{"compound": "monoclinic Nb4AsP3", "space_group": "Cm", "system": "neutral vacancy on the Nb sublattice (site 1 of 8), 32-atom simulation cell", "method": "r2SCAN meta-GGA", "average outward breathing displacement of the defect's nearest neighbours [Å]": -0.021, "largest host-atom relaxation distance [Å]": 0.116}
{"compound": "HgZn2SSe2", "space_group": "Cm", "system": "neutral S vacancy, 36-atom cell", "method": "HSE06 hybrid DFT", "average outward breathing displacement of the defect's nearest neighbours [Å]": -0.087, "largest host-atom relaxation distance [Å]": 1.602}